Simulation summary

2H Cu3Al martensite by RPBE (remark: +0.07 eV on another face) → energy of oxygen adsorption with the revised Perdew–Burke–Ernzerhof (RPBE) functional 0.29 eV
BeSiAs2 [Pna21] by HSE06 → calculated bandgap 1.54 eV
Sr5H2Si2O8 [P21/c] by HSE06 → volume per atom 16.7 A^3/atom
Ti3Os2Bi2 [I4/mmm] by r2SCAN → volume per atom 20.0 A^3/atom
KSiTe [Fm-3, cubic] by HSE06 → calculated bandgap 1.23 eV
Sc4Ta2N7 [I4/mmm] by r²SCAN+rVV10 → elastic shear modulus 151 GPa, tensile modulus 375 GPa
Bi2Mg4O9 [P-3c1, trigonal], ion: Cu, by: interstitial, directions: 1 by a search for hops corrected in HSE06 (with a learned potential, which alone relaxed some or all structures) → lowest barrier to long-range interstitial Cu migration with the HSE06 hybrid functional 1.03 eV
MnGa2O4 [Fd-3m, cubic] by r²SCAN+U → elastic shear modulus 70 GPa, tensile modulus 185 GPa
TaW6Ir [P4/nmm, tetragonal] by r2SCAN → elastic shear modulus 118 GPa, tensile modulus 313 GPa
CeHf2ON3 [Pnma, orthorhombic] by r2SCAN → mass per unit volume 10.08 g/cc, decomposition energy ΔEd (compound minus competing phases) 74 meV atom⁻¹, atomization energy per atom 7.12 eV/atom
Ca2SbI [R-3m, rhombohedral] by r²SCAN+rVV10 → mass per unit volume 4.00 g/cc, decomposition energy ΔEd (compound minus competing phases) 14 meV atom⁻¹, atomization energy per atom 3.65 eV/atom
B24SbAs23 [P31m, trigonal] by r²SCAN+rVV10 → bulk modulus B0 142 GPa
Ag2GeO3 [I4/m, tetragonal] by r2SCAN → bulk modulus B0 37 GPa
Cu6Ge [R-3, rhombohedral] by r2SCAN → E_f 0.01 eV/atom
Zr25Te48 [P-31m, trigonal], (0001) face by r2SCAN → Ead of F using r²SCAN 0.04 eV
NaLiGa4 [Immm, orthorhombic] by r²SCAN+rVV10 → calculated bandgap 0.00 eV
KW19N30 [P-6], interstitial H by r2SCAN → binding energy for single-H insertion 1.63 eV, volume change on inserting one H atom -0.4 Å^3, difference in total cell magnetic moment (with minus without one interstitial H atom) 0.00 Bohr magnetons
KBa11Mn23BP24 [Cm] by r²SCANh → E_f -1.00 eV/atom
VWMn2Si8 [Pmmm, orthorhombic] by r2SCAN → E_f -0.24 eV/atom
Be2Al3As3Te2 [Imm2] by PBEsol → mass per unit volume 4.27 g/cc, decomposition energy ΔEd (compound minus competing phases) 35 meV atom⁻¹
La2HgO2Te2 [P42/nmc, tetragonal], (101) face by r2SCAN → surface energy γ 0.60 J m⁻²
Ta2W2C3 [Pmc21] by r2SCAN → mass per unit volume 15.50 g/cc, decomposition energy ΔEd (compound minus competing phases) 184 meV atom⁻¹, atomization energy per atom 8.07 eV/atom, total density of states (TDOS) at EF 0.40 per eV per atom
chalcopyrite-ordered Ga2SbAs by DD-r²SCANH with spin-orbit coupling → calculated bandgap 0.88 eV [expt.: GaAs0.5Sb0.5 (alloy, F-43m): band gap 0.81 eV]
Fe2TaN3 [Cmc21, orthorhombic] by r2SCAN → maximum local magnetic moment 3.02 Bohr magnetons, μ0M 0.00 T, energy advantage of parallel spin alignment over the best alternative arrangement -108 meV per magnetic atom